Y6ScInN8 in P2/m, No. 10 | TM | calculated energy gap: 0.53 eV
CaZnSn in P6_3/mmc, No. 194 | hybrid DFT (HSE06) | calculated energy gap: 0.00 eV
MnIr2Zn in Fm-3m, No. 225 | PBEsol+DMFT (remark: not the ground state) | calculated energy gap: 0.00 eV
Bi2GeO5 in Cmc21, +3% biaxial strain in the (001) plane | DFT (LDA) | calculated energy gap: 2.45 eV; vs experiment: Bi2GeO5 (orthorhombic, Cmc21): optical gap 3.35 eV (powder, nanostructure, from absorption edge near 370 nm, nanosheet microflowers, UV-vis diffuse reflectance)
ZrPt6Ag in P4/mmm, No. 123 | hybrid DFT (HSE06) | calculated energy gap: 0.00 eV
AlSe2 in P1, No. 1 | HSEsol | calculated energy gap: 1.92 eV
TaNbTe in P4mm, No. 99 | r2SCAN+D3(BJ) | calculated energy gap: 0.00 eV
Hf4SnSe8Te2 in P3m1, No. 156 | hybrid DFT (HSE06) | calculated energy gap: 0.00 eV
PNi2GaO6 in R3, No. 146 | evGW0@r2SCAN | calculated energy gap: 3.99 eV
Ba8Cu3Au3Zn2 in P1 | hybrid DFT (HSE06) | calculated energy gap: 0.00 eV
RuFeCoGa in F-43m, No. 216 | HSE03 | calculated energy gap: 0.00 eV
SrS3 in Aea2, No. 41, -1.2% equibiaxial strain in (001) | B3LYP | calculated energy gap: 2.63 eV
Ta3V2Mo4 in P-3m1, No. 164 | optPBE-vdW | calculated energy gap: 0.00 eV
Bi4As2S3 in P-3m1, No. 164 | rVV10 | calculated energy gap: 0.41 eV
KCuBi2O2Se2 in P-4m2, No. 115, using the AgCuBi2O2Se2 cell parameters | sX-LDA | calculated energy gap: 1.59 eV
ScCu2O4 in I4_1/a, No. 88, using the GdCu2O4 cell parameters | HISS | calculated energy gap: 0.00 eV
CH8N4O4Te in P-1, No. 2 | HSE06+D3(BJ) | calculated energy gap: 4.48 eV
InGaSSe in R3m, No. 160, -0.8% equibiaxial strain in (0001) | evGW@r2SCAN | calculated energy gap: 2.09 eV
InAl3N2As2 in Cm, No. 8, pressure: 3 GPa | DFT (r2SCAN) | calculated energy gap: 0.00 eV
K2H4SnS2O10 in P-1, No. 2 | M06-SX | calculated energy gap: 4.95 eV
HgZr2Mo in P4/mmm, No. 123 | hybrid DFT (HSE06) | calculated energy gap: 0.00 eV
Ni3AgCuGa3 in Pmm2, +1.5% biaxial strain in the (100) plane, other dimensions held | DFT (r2SCAN) | calculated energy gap: 0.00 eV
Cu5Hg in Cmmm, No. 65 | LDA (VWN) | calculated energy gap: 0.00 eV
Ga2Al5P7 in R3m, No. 160 | DFT (LDA) | calculated energy gap: 1.36 eV
GaBiSe2Te in P3m1, No. 156, -0.8% equibiaxial strain in (0001) | r2SCAN+D3(BJ) | calculated energy gap: 0.00 eV
MgLa2HfO6 in R-3, No. 148, using the MgLa2GeO6 cell parameters | evGW0@PBEsol | calculated energy gap: 8.35 eV
Fr2ZnCdAs2 in P-6m2, No. 187 | hybrid DFT (HSE06) | calculated energy gap: 0.16 eV
NbW4Mo5 in P4/mmm, -2% uniaxial strain along [001] | DFT-PBEsol | calculated energy gap: 0.00 eV
Mg2La3Sn in Cmmm, No. 65, ε_[010] = +2.4%, uniaxial | M06-SX | calculated energy gap: 0.00 eV
BaCuNiF6 in C2, No. 5 | DFT (r2SCAN) | calculated energy gap: 1.16 eV
In3Ga2BSb6 in P3m1 | hybrid DFT (HSE06) | calculated energy gap: 0.00 eV
La5Ag4Cd in P4/mmm, No. 123, +2% (001) biaxial strain, out-of-plane dimension fixed | v2-sregTM | calculated energy gap: 0.00 eV